At the r²SCAN+rVV10 level, the reaction N-Ti(NH2)2(NMe2)* + NH3 → N-Ti(NH2)3* + HNMe2 (co-reactant's ligand exchange; following N-H* + Ti(NMe2)4 → N-Ti(NMe2)3* + HNMe2 and then N-Ti(NMe2)3* + NH3 → N-Ti(NH2)(NMe2)2* + HNMe2 and then N-Ti(NH2)(NMe2)2* + NH3 → N-Ti(NH2)2(NMe2)* + HNMe2; the grafted Ti is bonded to one NH of the surface) on NH₂/NH-terminated β-Si₃N₄(0001) (6.0 and 6.0 nm⁻², respectively) (cell area 1.50 nm²) (remark: not checked against measurements) shows a ΔE_ads of the pre-reaction complex (negative when bound) of -0.53 eV, an energy of the separated products relative to the separated reactants of 0.31 eV, a pre-desorption reaction energy E_rxn (vs. separated reactants) of 0.09 eV and an energy of desorption of the volatile reaction product of 0.22 eV.
According to ωB97M-V//r²SCAN+rVV10 with a CCSD(T) cluster correction, the reaction O-ZnMe* + H → O-Zn* + CH4 (ligand's removal by a hydrogen atom; following O-H* + ZnMe2 → O-ZnMe* + CH4; the grafted Zn is bonded to one O of the surface) on α-cristobalite SiO2(101) with 4.9 single silanols per nm² (1.63 nm² cell) (remark: not checked against measurements) has an adsorption energy of the reactant before it reacts (negative values mean binding) of 0.00 eV, an overall reaction energy, from separated reactants to separated products of -1.36 eV, a pre-desorption reaction energy, from separated reactants to adsorbed products of -1.53 eV and a desorption energy of the volatile product of 0.18 eV.
At the HSE06-D3(BJ)//r²SCAN+rVV10 with a ωB97M-V cluster correction level, the etch step Cl2(g) → Cl (on the site's neighbour Si) + Cl (on the site's own Si), with the surface's Si-Si parted (the first reaction of Cl2 near the Si-Si back bond of (*O)(*Si)(*SiCl)SiCl; O inserted in one of its back bonds) on Si(100)-(2×1), with one Cl on each dimer atom (1.18 nm² cell) (remark: not checked against measurements) shows a ΔE_ads prior to reaction (< 0 when bound) of -0.18 eV and a reaction energy from separated reactants to product of -2.47 eV.
According to RPBE//r²SCAN+rVV10, the reaction O-H* + TiCl4 → O-TiCl3* + HCl (first ligand exchange) on hydroxylated monoclinic HfO2(001), with 7.6 bridging OH per nm² (1.06 nm² cell) (remark: not checked against measurements) has a ΔE_ads of the pre-reaction complex (negative when bound) of -0.05 eV, an energy of the separated products relative to the separated reactants of 0.39 eV, a reaction energy ΔE at the best site sampled, with reactants and products at infinite separation of -0.12 eV, a pre-desorption reaction energy E_rxn (vs. separated reactants) of 0.44 eV and an energy of desorption of the volatile reaction product of -0.05 eV.
At the HSE06-D3(BJ)//r²SCAN+rVV10 with a ωB97M-V cluster correction level, the etch step (*Ge)Ge(OH)3 + H2O(g) → *GeH + Ge(OH)4(g) (H2O breaking the last Ge-Ge back bond; once the site has reacted with 2 H2O) on hydrogen-passivated Ge(100)-2×1 surface with one hydrogen atom on each dimer atom (cell area 1.28 nm²) (remark: not checked against measurements) shows a ΔE_ads prior to reaction (< 0 when bound) of -0.43 eV.